Computed values

According to r2SCAN, CsK2Au3As2 (space group R-3m) has a theoretical electronic band gap of 1.38 eV.
According to r2SCAN+rVV10, CrO(OH) (space group R3m) has a highest magnetic moment on any atom of 2.38 μ_B, a spontaneous magnetization of 0.00 T and a ferromagnetic stabilization energy relative to the lowest competing magnetic order of -15 meV per magnetic atom.
According to r2SCAN+U, triclinic Ni₈O₉ (space group No. 2) has a theoretical electronic band gap of 0.00 eV.
According to PBE, vacancy-ordered double perovskite rubidium hexachlorozirconate has a theoretical minimum direct band gap of 3.64 eV.
At the HSEsol level, tetragonal Cu₂LuBS₄ (space group No. 121) shows a theoretical minimum direct band gap of 0.75 eV, a ρ of 5.83 g/cm3 and a decomposition energy ΔE_d (compound minus competing phases) of 91 meV per atom.
According to r2SCAN+rVV10, beta-zinc pyrovanadate has a formation energy per atom of -2.25 eV atom⁻¹.
At the r2SCAN level, orthorhombic CuNa₄O₄ (space group No. 63) shows a magnetic moment of 0.00 Bohr magnetons per atom.
According to r2SCAN, tetragonal TiFeN₂ (space group No. 141) has a magnetic moment of 0.00 Bohr magnetons per atom.
At the PBE level, orthorhombic MnNbAs (space group No. 62) shows a theoretical electronic band gap of 0.00 eV.
At the r2SCAN level, tetragonal Pt₂LuO₄ (space group No. 88) shows a bulk modulus B of 192 GPa.
According to r2SCAN+U, rhombohedral FeNa₂CsF₆ (space group No. 148) has a formation energy per atom of -2.88 eV atom⁻¹.
At the r2SCAN level, cubic InGd₃ (space group No. 221) shows a theoretical electronic band gap of 0.00 eV.